DFT results

TiAu6Ag (C2/m, #12) was studied in SevenNet-l3i5 (machine-learned potential), where its atomic volume equals 17.7 Å³ per atom. Within OFR2, IrRhSi2 (P21/m) (+1% biaxial strain in the (010) plane, other dimensions held) (remark: doubtful: the average over energy may be far from the value at the Fermi level itself, and can even change the other way) is found to have a N(E) within ~0.2 eV of E_F of 0.350 states/eV per atom.